Calculated properties

* B4AsP3 (P-43m): DFT (PBEsol) hole mass (harmonic mean over directions) 0.275 m_e, shear modulus (Hill average) 153.1 GPa, Young's modulus (Hill average) 349.8 GPa, highest zone-centre vibration of the computed cell 784.8 cm⁻¹, median energy of the optical transitions 5.797 eV, energy of mixing from BP and BAs in the F-43m structure 11.21 meV/atom
* Mn3Al9Ga (Cm, no. 8), dopants close together: PET-OMat-S (machine-learned potential) interaction energy of the pair (negative for attraction) -0.019 eV
* CrGa2Sb2 (010) (Ibam, no. 72), slab thickness = 11.7 Å: HSE06 hybrid DFT computed band gap 0.00 eV
* La6As2S (C2/m): HSE06 hybrid DFT computed band gap 0.00 eV
* HfZrS3Te (P-3m1), Cl substituting for S (site 3 of 3), 1 in 18: MS0 density of states within about 0.4 eV of the Fermi level 0.278 states/eV per atom
* VInF3 (C2/m, no. 12): HSEsol net magnetic moment 0.50 μB per atom
* Ti3Nb2C4 (C2/m, no. 12): HSE06 hybrid DFT density of states within about 0.2 eV of the Fermi level 0.264 states/eV per atom
* Pb2SeTe (R3m): r2SCAN meta-GGA formation energy -0.53 eV per atom
* TaSi2 (P3_112, no. 151), Au substitutional on Ta, substituted fraction x = 1/9: SevenNet-0 (machine-learned potential) substitution energy 2.86 eV
* WMoAl2 (P4mm): DFT (PBEsol) elastic constant C13 135.2 GPa, elastic constant C33 281.8 GPa, elastic constant C44 138.2 GPa, Poisson's ratio (Hill average) 0.252, longitudinal speed of sound in a polycrystal 6.044 km/s, transverse speed of sound in a polycrystal 3.481 km/s
* Ba6Os2N6O (R-3, no. 148): HISS (remark: doubtful: the cell isn't fully relaxed) computed band gap 0.00 eV
* PdAg8 (I4/mmm, no. 139), neutral Ag vacancy (next to 11 Ag and 1 Pd), in the palladium-rich limit, using a cell of 27 atoms: SevenNet-l3i5 (machine-learned potential) formation energy 0.91 eV
* MgPd6Zn5 (Cmmm, no. 65): r2SCAN meta-GGA density of states within about 0.4 eV of the Fermi level 0.251 states/eV per atom
* NbFeSe2 (P21/c): rVV10 density of states within about 0.4 eV of the Fermi level 0.570 states/eV per atom, spin polarisation near the Fermi level -18.41 %, largest spin moment on one atom 2.011 μB
* Ruddlesden-Popper Ba2ZrO4 (I4/mmm), C substituting for O (next to 2 Zr), 1 in 20: PBEsol+SOC (remark: doubtful: differences from other cells or methods may come from unequal k-meshes, smearings or other settings) largest spin moment on one atom 0.664 μB
* Y2Sc5InN8 (C2/m, no. 12), Cd substitutional on Y, substituted fraction x = 1/6: r2SCAN meta-GGA lattice constant a 10.85 Å, lattice constant b 3.269 Å, lattice constant c 11.30 Å, mean distance from the doped site to its 6 nearest neighbours 2.440 Å, change in volume per atom -0.408 %
* smirnite (Bi2TeO5), Ga substitutional on Te, substituted fraction x = 1/4: r2SCAN meta-GGA net spin moment of the cell 1 μB, largest spin moment on one atom 0.180 μB
* NbWS2Te2 (Cm): r2SCAN+D3(BJ)-ATM density of states within about 0.4 eV of the Fermi level 0.507 states/eV per atom
* ordered Hg0.75Zn0.25Se (I-42m, no. 121), Tl substitutional on Hg (site 2 of 2), substituted fraction x = 1/12: DFT (PBEsol) computed gap between filled and empty levels 0.000 eV
* Co4PtNi8 (001) (C2/m, no. 12), slab thickness = 10.2 Å: r2SCAN meta-GGA computed band gap 0.00 eV
* La2ScZn (110) (P4mm, no. 99), slab thickness = 5.0 Å: r2SCAN meta-GGA density of states within about 0.2 eV of the Fermi level 1.203 states/eV per atom
* Nb4VC5 (C2/m), (110) surface, 11.8 Å film: r2SCAN meta-GGA mean distance to the nearest neighbour 2.081 Å, distance between the film's outermost nuclei 10.90 Å, shortest distance between two atoms 1.874 Å
* RbCaVCl6 (P312, no. 149), neutral Cl self-interstitial, 27-atom supercell: AM05 net spin moment of the cell 5 μB, largest spin moment on one atom 1.620 μB
* PtGe2 (Pnnm), (110) surface, 8.5 Å film: DFT (PBEsol) density of states within about 0.4 eV of the Fermi level 0.374 states/eV per atom